adsorbate-free Cu₂O(111), ligand transfer O* + Hacac → O-H* + acac*, which hands acac to a top Cu atom (originally bonded to 1 O), in-plane supercell area: 1.24 nm2 / r2SCAN+rVV10 (remark: not checked against measurements) / adsorption energy before reaction (negative if bound) -1.47 eV / reaction energy (from the separated reactants to the product) -1.41 eV